Calculated properties

## gas-phase reaction Sn(NMe2)4 + HF → SnF(NMe2)3 + HNMe2
PBE0-D3(BJ) results
remark: not checked against measurements
reaction enthalpy at 298 K: -63.4 kJ/mol
reaction entropy at 298 K and 1 bar: 50 J/(mol K)

## gas-phase reaction Al(C2H5)2(CH3) → Al(C2H5)2 + CH3
CCSD(T)//PBE0-D3(BJ) results
remark: not checked against measurements
reaction enthalpy at 298 K: 343.1 kJ/mol

## gas-phase reaction In(iBu)Cl2 → InHCl2 + Me2C=CH2
r2SCAN-D4//PBE0-D3(BJ) results
remark: not checked against measurements
reaction enthalpy at 298 K: 102.8 kJ/mol

## gas-phase reaction InMe2(NHtBu) → InMe2(NH2) + Me2C=CH2
PBE0-D3(BJ) results
remark: not checked against measurements
reaction enthalpy at 298 K: 67.5 kJ/mol
reaction entropy at 298 K and 1 bar: 191 J/(mol K)